Calculations on Ru₂FeNi (space group C2/m) (+2.4% equibiaxial strain in (001), other strain components zero) with PBEsol (remark: doubtful) yield an elastic strain energy of 23.76 meV atom⁻¹.
With PET-OMat-S (machine-learned potential), we obtain for Fe₃NiB₄ (space group Pm) (biaxially strained by +1.6% in the (010) plane) an elastic strain energy of 4.997 meV atom⁻¹ and an average in-plane stress (tensile positive) of 6.206 GPa.
With PET-OMat-S (machine-learned potential), we obtain for MgSnO₃ (magnesium metastannate) (space group R32) (under uniaxial strain of +2.4% in the [112̄0] direction, other dimensions fixed) an elastic strain energy of 5.202 meV atom⁻¹ and a uniaxial stress (+ tensile, − compressive) of 5.817 GPa.
Calculations on In₂GaN₂As (space group P3m1) (uniaxial strain ε = -2% along [0001]) with PET-OMAD-S (machine-learned potential) yield an elastic strain energy of 2.857 meV atom⁻¹ and a uniaxial stress (+ tensile, − compressive) of -2.581 GPa.
With PET-OMat-S (machine-learned potential), we obtain for LuScO₃ (lutetium scandate) (space group R3m) (uniaxial strain ε = +1.5% along [0001]) an elastic strain energy of 1.473 meV atom⁻¹ and a uniaxial stress (+ tensile, − compressive) of 2.413 GPa.
Calculations on a sheet of GaS (+2.4% biaxial strain in its plane) with r2SCAN+SOC yield an elastic strain energy of 10.91 meV atom⁻¹ and a mean in-plane 2D stress (positive = tensile) of 2.458 N/m.
With PET-OMat-S (machine-learned potential), we obtain for LaEuP2O8 (space group I-4m2) (-1% biaxial strain in the (110) plane) an elastic strain energy of 1.291 meV atom⁻¹ and an average in-plane stress (tensile positive) of -1.508 GPa.
With r2SCAN, we obtain for Rb₂KAsF₆ (space group Fm3̄m) (+1.5% shear deformation between [001] and [110]) an elastic strain energy of 0.101 meV atom⁻¹ and a σ_shear of 0.104 GPa.
With PET-OMat-S (machine-learned potential), we obtain for ordered Cs₀.₇₅Rb₀.₂₅Cl (space group Cmmm) (biaxially strained by +2% in the (001) plane) an elastic strain energy of 3.256 meV atom⁻¹ and an average in-plane stress (tensile positive) of 0.700 GPa.
With PBE, we obtain for ordered PbS₀.₂₅Se₀.₇₅ (space group P4/mmm) (uniaxial strain ε = -3% along [001]) (remark: doubtful) an elastic strain energy of 11.32 meV atom⁻¹.
With PET-OMat-S (machine-learned potential), we obtain for ordered Sn₀.₂₅Ge₀.₇₅S (space group C2/m) (biaxially strained by -3% in the (001) plane) an elastic strain energy of 13.61 meV atom⁻¹ and an average in-plane stress (tensile positive) of -3.423 GPa.
With WC, we obtain for Al₇P₃As₂Sb₂ (space group R3m) (biaxially strained by -1.5% in the (0001) plane) an elastic strain energy of 5.242 meV atom⁻¹ and an average in-plane stress (tensile positive) of -2.383 GPa.
With SevenNet-l3i5 (machine-learned potential), we obtain for CsVBr3 (space group P63/mmc) (+4.5% biaxial strain in the (10-10) plane) (remark: not the ground state) an elastic strain energy of 9.592 meV atom⁻¹ and an average in-plane stress (tensile positive) of 0.953 GPa.
With MACE-MPA-0 (machine-learned potential), we obtain for orthorhombic zinc germanium nitride (space group Pna2₁) (biaxially strained by +3% in the (001) plane) an elastic strain energy of 24.00 meV atom⁻¹ and an average in-plane stress (tensile positive) of 10.14 GPa.
Calculations on Y6AlC2Pb (space group P4/mmm) (-3% biaxial strain in the (001) plane) with PBE (remark: doubtful: it includes the strain energy of another functional's geometry) yield an elastic strain energy of 68.14 meV atom⁻¹.
Calculations on ordered Ge₀.₁₂₅Sn₀.₈₇₅ (space group P4̄3m) (uniaxial strain ε = -1.6% along [110]) with GFN1-xTB (tight binding) yield an elastic strain energy of 1.505 meV atom⁻¹ and a uniaxial stress (+ tensile, − compressive) of -0.851 GPa.
Calculations on Li₂SrTaNbO₇ (space group I4mm) (under uniaxial strain of -3% in the [001] direction, other dimensions fixed) with PBEsol yield an elastic strain energy of 3.768 meV atom⁻¹ and a uniaxial stress (+ tensile, − compressive) of -2.953 GPa.
Calculations on Zr₄Cr₃N₇ (space group C2/m) (uniaxial strain ε = -3% along [100]) with MACE-MPA-0 (machine-learned potential) yield an elastic strain energy of 10.11 meV atom⁻¹ and a uniaxial stress (+ tensile, − compressive) of -10.23 GPa.
Calculations on YZr2Ni3Al3 (space group Imm2) (-2.4% biaxial strain in the (001) plane) with PBE (remark: doubtful) yield an elastic strain energy of 13.07 meV atom⁻¹.
With r2SCAN, we obtain for Sc₂In₃AlN₆ (space group Pm) (uniaxial strain ε = +2% along [100]) an elastic strain energy of 3.951 meV atom⁻¹ and a uniaxial stress (+ tensile, − compressive) of 5.513 GPa.
Calculations on α-titanium (space group P6₃/mmc) (biaxially strained by +2.4% in the (0001) plane) with GFN1-xTB (tight binding) yield an elastic strain energy of 18.19 meV atom⁻¹ and an average in-plane stress (tensile positive) of 5.598 GPa.
With PET-OMat-S+D3(BJ) (machine-learned potential), we obtain for ordered Hf₀.₂₅Zr₀.₇₅Se₂ (space group P3̄m1) (biaxially strained by +0.8% in the (0001) plane) an elastic strain energy of 1.326 meV atom⁻¹ and an average in-plane stress (tensile positive) of 1.051 GPa.
Calculations on trigonal tellurium (uniaxial strain ε = +2% along [112̄0]) with MACE-MPA-0+D3(BJ) (machine-learned potential) (remark: doubtful: it relaxed to a cell whose proportions differ from the given one's by over 8%) yield an elastic strain energy of 0.732 meV atom⁻¹ and a uniaxial stress (+ tensile, − compressive) of 0.384 GPa.
With PET-OMat-S+D3(BJ) (machine-learned potential), we obtain for ordered GaSe₀.₈₇₅S₀.₁₂₅ (space group Cm) (+2.25% shear deformation between [100] and [010]) an elastic strain energy of 1.281 meV atom⁻¹ and a σ_shear of 0.787 GPa.
Calculations on Sc4InN5 (space group R-3m) (+2.4% biaxial strain in the (0001) plane, other dimensions held) with PBE yield an elastic strain energy of 19.15 meV atom⁻¹ and an average in-plane stress (tensile positive) of 10.53 GPa.
Calculations on ScGaAlN₃ (space group Imm2) (biaxially strained by +2% in the (001) plane) with PBE yield an elastic strain energy of 11.55 meV atom⁻¹ and an average in-plane stress (tensile positive) of 9.145 GPa.
With PBEsol, we obtain for w-boron nitride (uniaxial strain ε = -1% along [0001]) an elastic strain energy of 2.062 meV atom⁻¹ and a uniaxial stress (+ tensile, − compressive) of -10.79 GPa.
With MACE-MPA-0 (machine-learned potential), we obtain for cubic tetranickel nitride (biaxially strained by -0.5% in the (110) plane) an elastic strain energy of 0.488 meV atom⁻¹ and an average in-plane stress (tensile positive) of -1.572 GPa.
With r2SCAN, we obtain for CuAlTi2O6 (space group R3) (-2.25% biaxial strain in the (0001) plane) an elastic strain energy of 14.48 meV atom⁻¹ and an average in-plane stress (tensile positive) of -10.77 GPa.
Calculations on PdAuSn₈ (space group C222) (+2% equibiaxial strain in (001), other strain components zero) with MACE-MPA-0 (machine-learned potential) yield an elastic strain energy of 7.009 meV atom⁻¹ and an average in-plane stress (tensile positive) of 2.083 GPa.
Calculations on MgTaNbO₆ (space group P4₂nm) (+2.25% equibiaxial strain in (001), other strain components zero) with PBEsol yield an elastic strain energy of 12.76 meV atom⁻¹ and an average in-plane stress (tensile positive) of 8.019 GPa.
With PET-OMAD-S+D3(BJ) (machine-learned potential), we obtain for zinc-blende GaSb (space group F-43m) (-2.4% uniaxial strain along [001], other dimensions held) an elastic strain energy of 3.768 meV atom⁻¹ and a uniaxial stress (+ tensile, − compressive) of -1.856 GPa.